First-principles data

Crystal, Space group, Case, Method, Remark, Result
Ag2GaBSe4, I-4, Se vacancy (V_Se), DD-RSH-CAM, -, charge-state transition level (2+/0) referenced to the VBM 0.78 eV; charge-state transition level (2+/0) under the CBM 1.51 eV; charge-state transition level (0/1-) referenced to the VBM 2.13 eV; charge-state transition level (0/1-) under the CBM 0.15 eV; charge-state transition level (1-/2-) referenced to the VBM 2.15 eV; charge-state transition level (1-/2-) under the CBM 0.13 eV
alpha-quartz GeO2, P3121, Al on Ge's site next to Al on Ge's site, r²SCAN, the host may rearrange around Al_Ge–Al_Ge(+1); a lower state of Al_Ge–Al_Ge(+1) may be missing, charge-state transition level (1+/1-) referenced to the VBM 0.50 eV
CaGa2O4, Pna21, interstitial O, HSE06, further charges may be stable, charge-state transition level (2+/1+) referenced to the VBM 0.17 eV; charge-state transition level (2+/1+) under the CBM 4.70 eV; charge-state transition level (1+/0) referenced to the VBM 1.08 eV; charge-state transition level (1+/0) under the CBM 3.79 eV; charge-state transition level (0/2-) referenced to the VBM 3.00 eV; charge-state transition level (0/2-) under the CBM 1.87 eV
HfO2, Pca21, "S on O's site, site 4a at 0.13 0.43 0.36", DD-RSH-CAM, -, charge-state transition level (4+/2+) referenced to the VBM 1.92 eV; charge-state transition level (4+/2+) under the CBM 5.26 eV; charge-state transition level (2+/0) referenced to the VBM 2.71 eV; charge-state transition level (2+/0) under the CBM 4.48 eV
Ba3(VO)2(PO4)4, P-1, vanadium self-interstitial, r²SCAN with HSE06 band edges, further charges may be stable, charge-state transition level (5+/4+) referenced to the VBM 0.88 eV; charge-state transition level (5+/4+) under the CBM 2.34 eV; charge-state transition level (4+/3+) referenced to the VBM 1.31 eV; charge-state transition level (4+/3+) under the CBM 1.91 eV; charge-state transition level (3+/2+) referenced to the VBM 1.78 eV; charge-state transition level (3+/2+) under the CBM 1.44 eV
burpalite (Na2CaZrSi2O7F2), -, "P-for-Si substitution (P_Si), site 4e at 0.1 0.12 0.67", HSE06, -, charge-state transition level (1+/1-) referenced to the VBM 5.15 eV; charge-state transition level (1+/1-) under the CBM 1.58 eV
CdPtGeO5, C2/c, Pt on Cd's site, HSE06, -, charge-state transition level (0/1-) referenced to the VBM 1.82 eV; charge-state transition level (0/1-) under the CBM 0.54 eV
GaMg2CuSe4, "I-42m, tetragonal", holmium-for-copper substitution, HSE06, 4f levels left out, charge-state transition level (2+/0) referenced to the VBM 1.77 eV; charge-state transition level (2+/0) under the CBM 0.44 eV